Computed values

We ran transition-state theory on r²SCAN+rVV10 on the reaction Ta(NMe2)5 → Ta(NMe2)4* + NMe2* (Ta(NMe2)5 = pentakis(dimethylamido)tantalum) at a full inhibitor layer of butanethiol (bound by BuSH → C4H9* + S* + ½ H2; 2.7 per nm²), less one molecule per cell, on clean W(110) (lateral cell area 1.48 nm², under 10 Pa of gas) (remark: not checked against measurements; from a constrained structure, not a true saddle; the inhibitors move aside, over an unknown barrier; with estimated vibrations) and found that its Arrhenius Ea of the reaction from the adsorbed state at 250 °C is 1.11 eV, its log10 of the pre-exponential factor for the reaction from the adsorbed state in s⁻¹ at 250 °C is 9.6, its log10 of the surface reaction rate constant relative to the adsorbed state, k in s⁻¹, T = 250 °C is -1.1 and its lg(rf / s⁻¹) per site, reverse reaction excluded, T = 250 °C is -5.9. We ran HSE06 (relaxed in HSE06) + transition-state theory with r²SCAN prefactors on interstitial H in amorphous In-Ga-Zn oxide (In:Ga:Zn = 3:1:1) (mean over samples) (remark: a learned potential made the glass; the activation energy is too high, to judge by measurements) and found that its activation energy of diffusion for the defect in the +1 charge state, 100–400 °C is 1.28 eV. We ran transition-state theory on r²SCAN+rVV10 on H2 adsorbed on amorphous SiO₂ surface of 4.1 OH/nm² carrying the O-MoO₂Br* product of the MoO₂Br₂ step O-H* + MoO₂Br₂ → O-MoO₂Br* + HBr (lateral cell area 1.45 nm², under 10 Pa of gas) (remark: not checked against measurements; one patch of a glass that a learned potential made; the slab has a lower form) and found that its log10 of the equilibrium fractional coverage by the intact molecule at 250 °C, ignoring reactions is -7.5. We ran hybrid DFT (HSE06) on an N vacancy near the interface of Si3N4 on the polar faces of GaN (3.7 Å into the amorphous Si3N4 from interface 1, the Ga face, (0001), of GaN against Si3N4, at a site bonded to 3 Si) (remark: one site in one model) and found that its total spin magnetisation in charge state +1 is 0.00 Bohr magnetons and its d(Si–Si), shortest across the vacancy in the +1 charge state is 2.86 Å.